BaVO3Cl (space group Pnma) by r²SCAN shifted to the HSE06 gap => refractive index n (λ → ∞) 1.99, clamped-ion dielectric permittivity ε(∞) 3.97, refractive index n (λ = 589 nm) 2.05, zero-frequency electronic birefringence Δn(0) 0.115, birefringence at a wavelength of 589 nm 0.139, Abbe number (νd) 25
tetragonal TaCo2Ir intermetallic (space group I-4m2) by r2SCAN meta-GGA => Ta magnetic moment -0.21 μ_B, Ir magnetic moment 0.16 μ_B
tetragonal CaV2Ga4 intermetallic (space group I4/mmm) by r²SCAN+SOC => orbital moment μL of V for spins parallel to the c axis -0.026 μ_B, orbital moment μL of V for spins parallel to the a axis -0.022 μ_B
rhombohedral Ti2NbCo9 intermetallic (space group R-3m) by r2SCAN meta-GGA => ΔHf -0.07 eV per atom
Rb2PaI8 (space group C2/m) by r²SCAN+rVV10 => nearest-neighbour Pa–I distance 2.94 Å, first-neighbor distance r(I–I) 3.26 Å, nearest-neighbour Rb–I distance 3.50 Å
hexagonal Zr2IrGa3 intermetallic (space group P63/mmc) by r2SCAN meta-GGA => bulk modulus B 144 GPa
tetragonal Ce5Mg41 intermetallic (space group I4/m) by r2SCAN meta-GGA => Drude plasma frequency 1.85 eV, vF,rms 2.91 ×10⁵ m/s, ρ0λ product 46.3 ×10⁻¹⁶ Ω m², lowest free-carrier plasma energy 1.83 eV, max. plasma freq. 1.86 eV, ρλ along the most favorable axis 45.7 ×10⁻¹⁶ Ω m²
orthorhombic lanthanum yttrium selenide (LaY2Se4) (space group Cmcm) by r²SCAN+rVV10 => n(La 5d) per atom summed over filled states 1.8, n(La 4f) per atom summed over filled states 0.2, barycentre of the filled part of the La 4f band referenced to the Fermi energy -2.98 eV, n(Y 4d) per atom summed over filled states 1.9, n(Se 4p) per atom summed over filled states 4.6, barycentre of the filled part of the Se 4p band referenced to the Fermi energy -4.48 eV